{"compound": "AgGa2Al5", "space_group": "Fmmm, No. 69", "method": "hybrid DFT (HSE06)", "ΔEf [eV atom⁻¹]": 0.05}
{"compound": "BaCaSe2O6", "space_group": "R-3, No. 148", "method": "DFT (PBEsol)", "ΔEf [eV atom⁻¹]": -1.92}
{"compound": "ZnGa2SeSTe2", "space_group": "P1, No. 1", "method": "r²SCAN+D3(BJ)-ATM", "remark": "doubtful: it includes the strain energy of another functional's geometry", "ΔEf [eV atom⁻¹]": -0.63}
{"compound": "NbAl5", "space_group": "R-3c, No. 167", "method": "MS1", "ΔEf [eV atom⁻¹]": -0.26}